First-principles data

The (100) surface of SrRh2Al2 in P4/nmm (8.6 Å film) was studied in r²SCAN, where its work function equals 3.66 eV. Within HSE, Al substituting for Ga (11-fold site) in CaPd4Ga6 in P-6m2 (5.56% Al) is found to have a density of states within about 0.4 eV of the Fermi level of 0.296 states/eV per atom.